DFT results

Task: estimate the optB86b-vdW result for a bilayer of α-In2Se3-type In2S3 (fourfold side down) on α-In2Se3-type In2S3 (fourfold side up) in AcBbA CbBaC stacking (sites lettered from the bottom, anions in capitals) (remark: not checked against measurements; a layer's own planes slip at some shifts, so it may keep its form only by symmetry).
Answer: interlayer C-mode frequency (rigid-layer approximation) 15.5 cm^-1 and interlayer breathing mode frequency in the rigid-layer approximation 24.5 cm^-1

Q: What does rev-vdW-DF2 give for an antiparallel bilayer of H-MoTe2 in AbA BaB stacking (sites lettered from the bottom, anions in capitals) (remark: not checked against measurements)?
A: The interlayer C-mode frequency (rigid-layer approximation) is 18.0 cm^-1 and the interlayer breathing mode frequency in the rigid-layer approximation is 26.5 cm^-1.

Task: estimate the rev-vdW-DF2 result for bilayer PtSe2 (parallel, AbC BcA stacking) (sites lettered from the bottom, anions in capitals) (remark: not checked against measurements).
Answer: interlayer C-mode frequency (rigid-layer approximation) 11.4 cm^-1 and interlayer breathing mode frequency in the rigid-layer approximation 26.3 cm^-1

Task: estimate the optB86b-vdW result for a bilayer of WSSe (Se-W-S from the bottom) on WSSe (S-W-Se from the bottom) in AbA BaB stacking (sites lettered from the bottom, anions in capitals) (remark: not checked against measurements).
Answer: interlayer C-mode frequency (rigid-layer approximation) 17.0 cm^-1 and interlayer breathing mode frequency in the rigid-layer approximation 27.8 cm^-1